DFT results

tetragonal LiGaAl2As2Se2 (No. 115) (light: 520, lifetime: 1, gap: HSE06, bands: semilocal, shift: -0.15) was studied in a photovoltaic cell's simulation (drift-diffusion from r2SCAN and HSE06, with an input set by hand) (remark: with an input set by hand), where its PCE under a 520 nm laser equals 53.9 %, its open-circuit voltage under 520 nm laser illumination equals 1.68 V, its short-circuit current per unit incident power under 520 nm laser illumination equals 380 mA/W and its fill factor (FF) under a 520 nm laser equals 85 %.
MgZn4Te5 (R3m) (light: 520, lifetime: 1, gap: HSE06, bands: semilocal) was studied in a photovoltaic cell's simulation (drift-diffusion, with HSE06's gap and AMSET on r2SCAN's bands), where its PCE under a 520 nm laser equals 59.3 %, its open-circuit voltage under 520 nm laser illumination equals 1.75 V and its short-circuit current per unit incident power under 520 nm laser illumination equals 395 mA/W.
chalcopyrite MgGeP2 (light: 520, lifetime: 1, gap: HSE06, bands: semilocal) was studied in a photovoltaic cell's simulation (drift-diffusion, with HSE06's gap and AMSET on r2SCAN's bands), where its PCE under a 520 nm laser equals 3.4 %, its open-circuit voltage under 520 nm laser illumination equals 1.40 V, its short-circuit current per unit incident power under 520 nm laser illumination equals 34 mA/W and its fill factor (FF) under a 520 nm laser equals 72 %.
tetragonal Bi2Mg8Te5 (No. 119) was studied in a photovoltaic cell's simulation (drift-diffusion, with HSE06's gap and AMSET on r2SCAN's bands), where its PCE under a 520 nm laser equals 21.9 %, its fill factor (FF) under a 520 nm laser equals 79 %, its short-circuit current per unit incident power under 520 nm laser illumination equals 392 mA/W and its open-circuit voltage under 520 nm laser illumination equals 0.71 V.
Within a photovoltaic cell's simulation (drift-diffusion, with HSE06's gap and AMSET on r2SCAN's bands), MgSb2S4 (Pnma) (light: 520, lifetime: 1, gap: HSE06, bands: semilocal) is found to have a PCE under a 520 nm laser of 49.9 %, an open-circuit voltage under 520 nm laser illumination of 1.43 V, a short-circuit current per unit incident power under 520 nm laser illumination of 405 mA/W and a fill factor (FF) under a 520 nm laser of 86 %.
Within a photovoltaic cell's simulation (drift-diffusion, with HSE06's gap and AMSET on r2SCAN's bands), AgAl3As2Se2 (P-4m2) (light: 520, lifetime: 1, gap: HSE06, bands: semilocal) is found to have a PCE under a 520 nm laser of 50.1 %, an open-circuit voltage under 520 nm laser illumination of 1.55 V, a short-circuit current per unit incident power under 520 nm laser illumination of 395 mA/W and a fill factor (FF) under a 520 nm laser of 82 %.
Zn2GeSe4 (I-4) (light: 520, lifetime: 1, gap: HSE06, bands: semilocal) was studied in a photovoltaic cell's simulation (drift-diffusion, with HSE06's gap and AMSET on r2SCAN's bands), where its PCE under a 520 nm laser equals 53.2 %, its open-circuit voltage under 520 nm laser illumination equals 1.52 V, its short-circuit current per unit incident power under 520 nm laser illumination equals 405 mA/W and its fill factor (FF) under a 520 nm laser equals 87 %.